Computed values

Crystal	Symmetry	Functional	Bulk elastic modulus [GPa]
cubic Mo2WNb	Fm-3m	GGA-PBEsol	269